Calculated properties

The neutral O interstitial (O$_{\mathrm{i}}$) in platinum (Pt) (27 atoms per supercell, pure elements as reference) was studied in MACE-MPA-0 (machine-learned potential), where its defect formation enthalpy ΔH$_{f}$ equals 1.66 eV. Within PBEsol, a neutral Cd-site vacancy (V$_{\mathrm{Cd}}$) (next to 3 S and 1 Se) in ordered CdS$_{0.5}$Se$_{0.5}$ (P3m1, no. 156) (36 atoms per supercell, pure elements as reference) is found to have a defect formation enthalpy ΔH$_{f}$ of 3.62 eV. A neutral In vacancy (next to 3 As and 1 Sb) in In2GaAs2Sb (P3m1) (24-atom cell, from the pure elements) was studied in PBEsol, where its defect formation enthalpy ΔH$_{f}$ equals 2.45 eV. A neutral P antisite on the Al site (P$_{\mathrm{Al}}$) in ordered AlP$_{0.5}$As$_{0.5}$ (P$\bar{4}$m2, no. 115) (32 atoms per supercell, pure elements as reference) was studied in PBE+D3(BJ) (remark: doubtful: it includes the strain energy of another functional's geometry), where its defect formation enthalpy ΔH$_{f}$ equals 2.75 eV. Within PBE, a neutral Rb interstitial (Rb$_{\mathrm{i}}$) in rock salt rubidium bromide (in the bromine-rich limit, using a cell of 32 atoms) (remark: doubtful: it includes the strain energy of another functional's geometry) is found to have a defect formation enthalpy ΔH$_{f}$ of 6.97 eV. Within PBE, a neutral Zn-site vacancy (V$_{\mathrm{Zn}}$) (site 2 of 5) in MgZn$_{5}$O$_{6}$ (Cm, no. 8) (36 atoms per supercell, pure elements as reference) is found to have a defect formation enthalpy ΔH$_{f}$ of 5.38 eV. Within revPBE, a neutral Si antisite on the Ti site (Si$_{\mathrm{Ti}}$) (site 1 of 2) in ordered Zr$_{0.25}$Ti$_{0.75}$Si$_{2}$ (Cm, no. 8) (24 atoms per supercell, pure elements as reference) (remark: doubtful: it includes the strain energy of another functional's geometry) is found to have a defect formation enthalpy ΔH$_{f}$ of 4.44 eV. A neutral Ge-site vacancy (V$_{\mathrm{Ge}}$) (next to 2 Ge and 2 Si) in ordered Ge$_{0.75}$Si$_{0.25}$ (P$\bar{4}$m2, no. 115) (in the germanium-rich limit, using a cell of 32 atoms) was studied in PET-OMat-S (machine-learned potential), where its defect formation enthalpy ΔH$_{f}$ equals 2.91 eV. Within PBE+D3, a neutral O-site vacancy (V$_{\mathrm{O}}$) (site 1 of 3) in indium pyrosilicate (In$_{2}$Si$_{2}$O$_{7}$) (C2/m, no. 12) (33 atoms per supercell, pure elements as reference) (remark: doubtful: it includes the strain energy of another functional's geometry) is found to have a defect formation enthalpy ΔH$_{f}$ of 4.50 eV. A neutral vanadium-site vacancy (v$_{\mathrm{V}}$) in wakefieldite (yttrium vanadate) (36 atoms per supercell, pure elements as reference) was studied in LAK (remark: doubtful: it includes the strain energy of another functional's geometry), where its defect formation enthalpy ΔH$_{f}$ equals 13.41 eV. A neutral Sb-site vacancy (V$_{\mathrm{Sb}}$) (9-fold site) in Hf$_{2}$GaSb$_{3}$ (P$\bar{4}$m2, no. 115) (24 atoms per supercell, pure elements as reference) was studied in PBEsol, where its defect formation enthalpy ΔH$_{f}$ equals 3.10 eV. Within PBEsol, a neutral Ga vacancy in Cu2GaAlO4 (P-3m1) (32-atom cell, from the pure elements) is found to have a defect formation enthalpy ΔH$_{f}$ of 6.77 eV. Within PET-OMat-S (machine-learned potential), a neutral Sb-site vacancy (v$_{\mathrm{Sb}}$) in half-Heusler VCoSb (24 atoms per supercell, pure elements as reference) is found to have a defect formation enthalpy ΔH$_{f}$ of 3.26 eV. A neutral O-site vacancy (V$_{\mathrm{O}}$) (site 1 of 2) in SrPbGe$_{2}$O$_{6}$ (P4/mmm, no. 123) (30 atoms per supercell, pure elements as reference) was studied in SevenNet-l3i5 (machine-learned potential), where its defect formation enthalpy ΔH$_{f}$ equals 3.16 eV. Within PBE+D3(BJ), the neutral H interstitial (H$_{\mathrm{i}}$) in ordered In$_{0.5}$Ga$_{0.5}$As (P1, no. 1) (24 atoms per supercell, pure elements as reference) (remark: doubtful: it includes the strain energy of another functional's geometry) is found to have a defect formation enthalpy ΔH$_{f}$ of 1.43 eV. A neutral Ga antisite on the As site (Ga$_{\mathrm{As}}$) in InGaPAs (P3m1, no. 156) (36 atoms per supercell, pure elements as reference) was studied in LDA (remark: doubtful: it includes the strain energy of another functional's geometry), where its defect formation enthalpy ΔH$_{f}$ equals 1.75 eV. Within PBE, a neutral As vacancy (site 1 of 5) in In2Ga4As5Sb (P3m1) (36-atom cell, from the pure elements) (remark: doubtful: it includes the strain energy of another functional's geometry) is found to have a defect formation enthalpy ΔH$_{f}$ of 2.78 eV. Within PBEsol, a neutral In-site vacancy (V$_{\mathrm{In}}$) (site 2 of 2) in In$_{2}$GaSb$_{3}$ (P3m1, no. 156) (24 atoms per supercell, pure elements as reference) is found to have a defect formation enthalpy ΔH$_{f}$ of 2.13 eV. A neutral La-site vacancy (V$_{\mathrm{La}}$) (site 2 of 2) in SrLa$_{2}$P$_{2}$Cl$_{2}$ (Cc, no. 9) (28 atoms per supercell, pure elements as reference) was studied in PW91 (remark: doubtful: it includes the strain energy of another functional's geometry), where its defect formation enthalpy ΔH$_{f}$ equals 3.87 eV. Within PBEsol, a neutral Ru-site vacancy (V$_{\mathrm{Ru}}$) in LaRu$_{2}$Si$_{2}$ (I4/mmm, no. 139) (25 atoms per supercell, pure elements as reference) is found to have a defect formation enthalpy ΔH$_{f}$ of 2.63 eV. A neutral Se antisite on the S site (Se$_{\mathrm{S}}$) in ordered WS$_{0.5}$Se$_{1.5}$ (P$\bar{1}$, no. 2) (24 atoms per supercell, pure elements as reference) was studied in r2SCAN+D3(BJ), where its defect formation enthalpy ΔH$_{f}$ equals 0.54 eV. A neutral Sr-site vacancy (V$_{\mathrm{Sr}}$) in SrAuSi$_{3}$ (I4mm, no. 107) (25 atoms per supercell, pure elements as reference) was studied in PBE (remark: doubtful), where its defect formation enthalpy ΔH$_{f}$ equals 2.95 eV. The neutral H interstitial (H$_{\mathrm{i}}$) in δ-molybdenum mononitride (P6$_{3}$mc, no. 186) (in the nitrogen-rich limit, using a cell of 32 atoms) was studied in LDA (remark: doubtful: it includes the strain energy of another functional's geometry), where its defect formation enthalpy ΔH$_{f}$ equals 1.72 eV. A neutral Ge vacancy (next to 4 Ge) in Ge2Si3 (Cm) (30-atom cell, Si-rich) was studied in PBEsol, where its defect formation enthalpy ΔH$_{f}$ equals 2.70 eV. Within PBE, the neutral O interstitial (O$_{\mathrm{i}}$) in Zr$_{2}$N (P4$_{2}$/mnm, no. 136) (in the zirconium-rich limit, using a cell of 24 atoms) (remark: doubtful: it includes the strain energy of another functional's geometry) is found to have a defect formation enthalpy ΔH$_{f}$ of -4.31 eV. A neutral N-site vacancy (V$_{\mathrm{N}}$) (next to 2 Ge and 1 Si) in ordered Ge$_{2.5}$Si$_{0.5}$N$_{4}$ (I$\bar{4}$, no. 82) (28 atoms per supercell, pure elements as reference) was studied in PET-OMat-S (machine-learned potential), where its defect formation enthalpy ΔH$_{f}$ equals 2.85 eV. Within r2SCAN+rVV10, a neutral N vacancy in CoC2N2S2 (C2/m) (28-atom cell, from the pure elements) (remark: doubtful) is found to have a defect formation enthalpy ΔH$_{f}$ of 1.85 eV. Within PBE+D3(BJ), a neutral S antisite on the W site (S$_{\mathrm{W}}$) (site 4 of 4) in ordered WSe$_{1.25}$S$_{0.75}$ (Cm, no. 8) (24 atoms per supercell, pure elements as reference) is found to have a defect formation enthalpy ΔH$_{f}$ of 4.95 eV. Within r2SCAN, a neutral S-site vacancy (V$_{\mathrm{S}}$) in B1 cadmium monosulfide (in the sulfur-rich limit, using a cell of 32 atoms) is found to have a defect formation enthalpy ΔH$_{f}$ of 3.04 eV. A neutral Sc antisite on the Mg site (Sc$_{\mathrm{Mg}}$) in MgScB$_{4}$ (Pmmm, no. 47) (24 atoms per supercell, pure elements as reference) was studied in PBEsol, where its defect formation enthalpy ΔH$_{f}$ equals -2.13 eV. Within PET-MAD-S 1.6 (machine-learned potential), a neutral Nb vacancy in ScNbB2 (Pmn21) (32-atom cell, from the pure elements) is found to have a defect formation enthalpy ΔH$_{f}$ of 4.65 eV. A neutral Mg vacancy in MgZnO2 (R-3m) (28-atom cell, from the pure elements) was studied in PBE+D3(BJ), where its defect formation enthalpy ΔH$_{f}$ equals 7.92 eV.